With hybrid DFT (HSE06), we obtain for the neutral F vacancy (site 1 of 3) in SrCrF5 (C2/c) (28-atom simulation cell, with respect to the elemental phases) (remark: doubtful: it includes the strain energy of another functional's geometry) a formation energy of 5.36 eV.

Calculations on the neutral Se vacancy in Zr5Pb3Se (P63/mcm) (36-atom simulation cell, with respect to the elemental phases) with DFT (r2SCAN) yield a formation energy of 2.00 eV.

Calculations on the neutral Zn vacancy (site 1 of 3) in Sr4Zn3Ga (Pmm2) (32-atom simulation cell, with respect to the elemental phases) with DFT-PBEsol yield a formation energy of 0.68 eV.

With hybrid DFT (HSE06), we obtain for the neutral Mg vacancy in MgY4Ga3 (P4/mmm) (32-atom simulation cell, with respect to the elemental phases) (remark: doubtful: it includes the strain energy of another functional's geometry) a formation energy of 0.37 eV.

With DFT (r2SCAN), we obtain for the neutral Ba vacancy in BaSn2Ge2 (I4/mmm) (25-atom simulation cell, with respect to the elemental phases) a formation energy of 2.84 eV.

Calculations on a neutral N vacancy in Zr3PtN (Cmcm) (30-atom cell, from the pure elements) with DFT-PBEsol yield a formation energy of 4.31 eV.

Calculations on the neutral F vacancy in Fr2KAgF6 (Fm-3m) (30-atom simulation cell, with respect to the elemental phases) with hybrid DFT (HSE06) (remark: doubtful: it includes the strain energy of another functional's geometry) yield a formation energy of -0.96 eV.

With SCAN+rVV10, we obtain for a neutral Ti-on-Y antisite (site 1 of 2) in Y3TiGa12 (P4/mmm) (32-atom cell, from the pure elements) (remark: doubtful: it includes the strain energy of another functional's geometry) a formation energy of 1.22 eV.

With MS-PBEl, we obtain for neutral interstitial F in CuGaSiO4 (I212121) (28-atom simulation cell, with respect to the elemental phases) (remark: doubtful: it includes the strain energy of another functional's geometry) a formation energy of -1.94 eV.

With DFT-PBEsol, we obtain for a neutral native C interstitial in HfTa2C2 (Immm) (35-atom simulation cell, with respect to the elemental phases) a formation energy of -1.49 eV.

With OFR2, we obtain for a neutral O interstitial in LaSc2O4 (Fd-3m) (56-atom cell, from the pure elements) (remark: doubtful: it includes the strain energy of another functional's geometry) a formation energy of -6.05 eV.

Calculations on the neutral Te vacancy (site 2 of 4) in ZnIn5Te8 (C2) (28-atom simulation cell, with respect to the elemental phases) with DFT (r2SCAN) yield a formation energy of 0.46 eV.

Calculations on the neutral Sc vacancy (site 2 of 2) in Sc5In3N8 (Pmmm) (32-atom simulation cell, with respect to the elemental phases) with rMS-RPBEl (remark: doubtful: it includes the strain energy of another functional's geometry) yield a formation energy of 8.87 eV.

Calculations on neutral interstitial H in YCuS2 (P21/c) (32-atom simulation cell, with respect to the elemental phases) with DFT (r2SCAN) yield a formation energy of 1.28 eV.

With r2SCAN+D3(BJ), we obtain for the neutral Se vacancy (site 6 of 6) in BiSb5Se6Te3 (P1) (30-atom simulation cell, with respect to the elemental phases) a formation energy of 1.64 eV.

Calculations on the neutral Rh vacancy (site 3 of 3) in Sr2Rh4PdSb3 (P-4m2) (30-atom simulation cell, with respect to the elemental phases) with hybrid DFT (HSE06) (remark: doubtful: it includes the strain energy of another functional's geometry) yield a formation energy of -0.04 eV.